Calculated properties

a single gallium atom on the (110) face of copper was studied in transition-state theory on PBEsol with r2SCAN+rVV10's prefactor (remark: the same calculation in r2SCAN+rVV10 missed its lab check on barriers; the prefactor is assumed, and may be tenfold off), where its per-path rate constant for adatom exchange with a surface atom at 25 °C equals 1.5e+07 s⁻¹, its per-path rate constant for adatom exchange with a surface atom at 100 °C equals 1.7e+08 s⁻¹, its per-path rate constant for adatom exchange with a surface atom at 250 °C equals 2.6e+09 s⁻¹ and its per-path rate constant for adatom exchange with a surface atom at 400 °C equals 1.2e+10 s⁻¹. a single Co adatom on the Mo_0.75Ag_0.25 top layer of Mo(110) was studied in transition-state theory on r2SCAN+rVV10 (remark: not checked against measurements; functionals disagree on its spin; the added element's arrangement is assumed; the prefactor is assumed, and may be tenfold off), where its per-path rate constant for adatom exchange with a surface atom at 25 °C equals 1.6e-11 s⁻¹, its per-path rate constant for adatom exchange with a surface atom at 100 °C equals 7.8e-07 s⁻¹, its per-path rate constant for adatom exchange with a surface atom at 250 °C equals 0.18 s⁻¹ and its per-path rate constant for adatom exchange with a surface atom at 400 °C equals 160 s⁻¹. a single rhenium atom on the (111) face of aluminum was studied in transition-state theory on r2SCAN+rVV10 (remark: this method missed its lab check on barriers; the adatom is metastable, as it's lower once it enters or rearranges the surface; functionals disagree on its spin; the prefactor is assumed, and may be tenfold off), where its per-path rate constant for adatom exchange with a surface atom at 25 °C equals 1.3e+11 s⁻¹ and its per-path rate constant for adatom exchange with a surface atom at 100 °C equals 3.5e+11 s⁻¹. a single Pt adatom on Ta(100) was studied in transition-state theory on PBEsol with r2SCAN+rVV10's prefactor (remark: the same calculation in r2SCAN+rVV10 missed its lab check on barriers; the prefactor is assumed, and may be tenfold off), where its per-path rate constant for adatom exchange with a surface atom at 25 °C equals 1.3e-20 s⁻¹, its per-path rate constant for adatom exchange with a surface atom at 100 °C equals 3.9e-14 s⁻¹, its per-path rate constant for adatom exchange with a surface atom at 250 °C equals 9.2e-07 s⁻¹ and its per-path rate constant for adatom exchange with a surface atom at 400 °C equals 0.011 s⁻¹. a single Co adatom on one layer of pseudomorphic Cu on Pt(111) was studied in transition-state theory on r2SCAN+rVV10 (remark: not checked against measurements; it's partly embedded in the top layer; the added element's arrangement is assumed; the prefactor is assumed, and may be tenfold off), where its per-path rate constant for adatom exchange with a surface atom at 25 °C equals 2.6e+10 s⁻¹ and its per-path rate constant for adatom exchange with a surface atom at 100 °C equals 7.3e+10 s⁻¹.